First-principles data

1. MnFeSi (P3m1), v_Mn^0 center (8-fold site), supercell of 36 atoms: DFT (r2SCAN) (remark: not the ground state; doubtful) average outward relaxation of the first-neighbor shell around the defect -0.150 Å, largest displacement magnitude among host-lattice atoms 0.183 Å